We ran r²SCAN+rVV10 on the (010) surface of Cu2SnTe3 (space group Imm2) (ending in Te over Cu) and found that its tensile surface stress averaged over directions is 0.1 N/m.
We ran r2SCAN on C<sub>6</sub>Mn<sub>23</sub> (111) (space group Fm-3m, cubic) (terminated by 3 Mn, with 3 Mn and 2 C beneath) and found that its tensile surface stress averaged over directions is 0.7 N/m.
When the (201) surface of Ti4C3O (space group Cmmm) (ending in Ti4C3O over Ti4C3O) is calculated with r2SCAN, the tensile surface stress averaged over directions is 3.1 N/m.
We ran r2SCAN on tetragonal AgO<sub>3</sub>Ta (101) (O-terminated, with AgTaO beneath) and found that its tensile surface stress averaged over directions is -0.5 N/m.
We ran r2SCAN on CsCl-type TcV (110) (TcV-terminated, with TcV beneath) and found that its tensile surface stress averaged over directions is 2.7 N/m.
When the (101) surface of Nb4CoSi (space group P4/mcc) (ending in 2 Nb over CoSi) is calculated with r2SCAN, the tensile surface stress averaged over directions is 2.4 N/m.
When tetragonal perovskite O<sub>3</sub>SnTi (110) (terminated by half a layer of O, with TiSnO beneath) is calculated with r2SCAN, the tensile surface stress averaged over directions is -1.8 N/m.
When Al<sub>2</sub>Ge<sub>3</sub>La<sub>2</sub> (10-1) (space group C2/m, monoclinic) (Ge-terminated, with Al beneath) is calculated with r2SCAN, the tensile surface stress averaged over directions is 0.8 N/m.
When the (010) surface of IrIn3 (space group Pnma) (ending in In over IrIn) is calculated with r2SCAN, the tensile surface stress averaged over directions is 1.5 N/m.
We ran r2SCAN on La<sub>3</sub>N<sub>5</sub>Nb<sub>2</sub>Se<sub>2</sub> (101) (space group I4/mmm, tetragonal) (terminated by half a layer of La, with N beneath) and found that its tensile surface stress averaged over directions is 0.9 N/m.
We ran r2SCAN on AgMgO<sub>4</sub>V (100) (space group Pnma, orthorhombic) (terminated by half a layer of Mg, with 3 O beneath) and found that its tensile surface stress averaged over directions is -0.6 N/m.
When the (101) surface of Co4Ni (space group I4/m) (ending in Co over Co and Ni) is calculated with r2SCAN, the tensile surface stress averaged over directions is 1.1 N/m.